r2SCAN+rVV10 with HSE06 band edges predicts that the PtSe2 (0001) (P-3m1)/CaCN2 (11-20) (R-3m) interface (remark: this method failed a lab check: a barrier's change between two metals on one substrate) has a Schottky barrier Φn of 3.98 eV and a Schottky barrier Φp of 0.87 eV.

DFT-r2SCAN gives a film of TaPd3 on CdS (10-10) an energy per unit interface area of 0.98 J m⁻².